r²SCAN gives polar orthorhombic (Pca21) Hf0.5Zr0.5O2 with Gd on 6.25% of the cation sites and compensating vacancies on 1.56% of the O sites (clamped to the polar phase's (111) plane at -1% biaxial strain, in its own lowest orientation, one quasi-random Hf15Zr15Gd2O63 cell) (remark: not checked against measurements) an energy relative to the polar Pca21 film of 0.0 meV per formula unit. ωB97X-D3(BJ) gives the product complex of the gas-phase ligand exchange Cu(dmap)2 + SiH2Cl2 → Cu(dmap)Cl + SiH2ClOCH(CH2N(CH3)2)(CH3) (doublet; dmap: 1-dimethylamino-2-propoxide) a Cu-N distance (bond that the reaction breaks) of 2.13 Å, a Cu-N Mayer bond order (bond that the reaction breaks) of 0.46, a Si-Cl distance (bond that the reaction breaks) of 3.19 Å, a Si-Cl Mayer bond order (bond that the reaction breaks) of 0.12, a Cu-Cl distance (bond that the reaction forms) of 2.25 Å and a Cu-Cl Mayer bond order (bond that the reaction forms) of 0.77. PBEsol on r²SCAN geometries gives the (112) APB in RuSi (Pm-3m) (fault vector 1/2[11-1], slid laterally off the ideal configuration) (remark: the same calculation in r2SCAN missed its lab check) a fault energy of 1006 mJ/m². LAK on r²SCAN geometries gives an In atom (bonded to 5 O; 3.74 Å from the defect) at interstitial H (charge -1; as a hydroxyl; nearest metals Zn at 2.7 Å, In at 2.8 Å, In at 2.8 Å, In at 2.8 Å and Zn at 2.9 Å) in amorphous phase of In-Ga-Zn-O with 5:1:3 cation stoichiometry (remark: such values missed their lab check, which had only other elements; a learned potential made the glass; it may ionize in a larger cell; metals trap two of the electrons, and in HSE06 such forms are almost never as stable as charge +1; includes a lasting rearrangement of the glass) a quadrupole coupling C_Q of ¹¹⁵In of 297 MHz. PBEsol on rescaled r²SCAN geometries (VASP) predicts that As-site C at the (111) ESF in GaAs (F-43m) (charge state -1, relative to its bulk site on the lower-energy side of the polar fault) (remark: not checked against measurements; uncertain by about 0.005 eV from the potential step across the fault) has a site energy (1.2 Å from the fault's middle towards the cation face, in cubic stacking) of 0.023 eV, a site energy (2.0 Å from the fault's middle towards the anion face, in hexagonal stacking) of 0.038 eV and a site energy (5.3 Å from the fault's middle towards the anion face, in cubic stacking) of 0.019 eV. ωB97M-V/SMD//B3LYP-D4 gives the aqueous reaction H2O2 + SiH2(SiH3)2 → SiH(OOH)(SiH3)2 + H2 (undissociated molecules at 1 mol/L in pure water, no explicit solvent) (remark: checked against only a few measurements) a Gibbs energy of reaction at 25 °C of -27.0 kJ/mol and an electronic energy of reaction of -25.4 kJ/mol. HSE06 on r²SCAN geometries predicts that N-site S at the (111) ISF in GaN (F-43m) (in the q = +1 charge state) (remark: not checked against measurements) has a segregation energy (on the site nearest the fault plane, negative if bound, from the side of the polar fault on which the guest's energy is lower) of 0.181 eV and a segregation energy (on the lowest site near the fault, negative if bound, from the side of the polar fault on which the guest's energy is lower) of -0.034 eV. r²SCAN predicts that an Os substitutional on Al (OsAl) in alpha-Al2O3 (total spin moment of 2 μB in the +3 charge state and 3 μB in the +2 charge state) (remark: one charge would lose its carrier to a band; such values missed their lab check) has an effective phonon energy (charge +3, along the +3/+2 configuration coordinate) of 62 meV, a relaxation energy (charge +2, from the geometry of charge +3) of 0.90 eV, a Huang Rhys factor (charge +2, from the geometry of charge +3) of 11, an effective phonon energy (charge +2, along the +3/+2 configuration coordinate) of 66 meV and an emission width at 0 K (electron capture at charge +3) of 0.66 eV. ωB97M-V//ωB97X-D3(BJ) predicts that the gas-phase dissociative ionization e⁻ + InH3 → InH2⁺ + H + 2 e⁻ (remark: not checked against measurements) has a thermochemical threshold energy at 0 K of 9.72 eV. B3LYP-D4/C-PCM predicts that the second transition state in the aqueous cleavage of the Si-H bond of SiH(GeH3)2-H (a cluster model of SiGe) by F⁻ (3 further explicit waters, etchant at 1 mol/L, associative path; at this point: Si-H breaks and H transfer) has a Si-H distance (bond to the leaving group) of 2.073 Å and a magnitude of the imaginary frequency of 323 cm-1. LAK gives purple gold (Al2Au) (r2SCAN-optimized geometry) a product ρλ of resistivity and mean free path (constant mean free path) of 10.2 ×10⁻¹⁶ Ω m². r²SCAN+rVV10 predicts that restructured a-SiO2 with OH groups after adsorption of 5.5 HF molecules per nm² (1.45 nm² surface cell) (remark: a rebuilt layer, which a real surface needn't reach; one patch of a glass that a learned potential made) has a highest occupied level of the slab's upper half (relative to vacuum) of -8.52 eV and a lowest unoccupied level of the slab's upper half (relative to vacuum) of -2.09 eV. PBEsol ΔSCF on r²SCAN+rVV10 geometries gives an O atom (bonded to C, and to W of the surface; accepting an H bond from O) of intact adsorbed acetylacetone (enol) on adsorbate-free W (110) facet (0.88 nm⁻² coverage) (remark: its lab check passed, but had no case like this) a core-level O 1s binding energy (from the Fermi level, calibrated to one measured line) of 531.42 eV. r²SCAN predicts that the jump of one solute Ge atom into a neighboring Ir vacancy in Ir (Fm-3m) (2.72 Å jump with fractional vector 0, 0.5, 0.5) (remark: not checked against measurements) has an energy barrier of 0.16 eV. B2GP-PLYP-D3(BJ)//ωB97X-D3(BJ) gives the gas-phase electron-impact dissociative ionization e + N2H2 → N2H⁺ + H + 2e (parent molecule: diazene) (remark: this method's mean absolute error is over its lab check's limit) a thermochemical threshold energy at 0 K of 10.75 eV. r²SCAN predicts that layered hexagonal (held flat) AlN with Mg on 4.17% of the cation sites and Ti on 4.17% of the cation sites (stress-free, one quasi-random Al44Mg2Ti2N48 cell) (remark: not checked against measurements) has a lattice constant a of 3.311 Å and a lattice constant c of 4.152 Å.